Computed values

Task: estimate the r²SCAN+D3(BJ) result for GaN (space group R3m, No. 160).
Answer: enthalpy of formation -0.70 eV atom⁻¹
When GaN (P63mc) is measured, the formation enthalpy is -37.7 kcal/mol (standard heat of formation extracted from N2 equilibrium pressure curve, equilibrium N2 pressure).

Q: What does r²SCAN+rVV10 give for Cu3Sn (space group Immm, No. 71)?
A: The DOS near EF (about ±0.4 eV) is 0.233 states/eV per atom.

Task: estimate the MACE-MPA-0 (machine-learned potential) result for ordered Hf0.5Ti0.5Au (space group P4mm, No. 99) (remark: without LO-TO splitting).
Answer: highest-frequency Γ mode without LO–TO splitting 248 cm-1

Task: estimate the HSE06 hybrid DFT result for Ca2SiGeO6 (space group Fm-3m, No. 225).
Answer: calculated band gap 4.07 eV